At the r2SCAN+rVV10 level, (cyclopentadienyl)tris(dimethylamido)hafnium adsorbed on a full inhibitor layer of butyl(dimethylamino)dimethylsilane (bound by SiMe2(nBu)(NMe2) → SiC8H20N* + ½ H2; 1.9 per nm²) on bare Ru(0001) (1.57 nm² cell) shows a shortest distance from the molecule's C to an inhibitor's H of 2.65 Å, a height of the precursor's Hf above the undisturbed layer's top heavy atom of 0.9 Å and a net Bader charge of the adsorbed molecule of 0.00 e.